First-principles data

We ran r2SCAN+rVV10 on the Ca₄Au₂Ge (101̄1) surface [No. 166] (12.9 Å film) and found that its theoretical E_gap is 0.00 eV.